At the HSE06 (relaxed in HSE06) level, interstitial O2 in a-InGaZnO4 (site bordering a void, molecular O2 with S = 1 for q = 0, O–In bond length 2.63 Å, other O without metal bonds) (remark: a learned potential made the glass; not checked against measurements, and a related check on crystals missed; one site in one model) shows an effective two-electron correlation energy (U_eff) of -0.29 eV.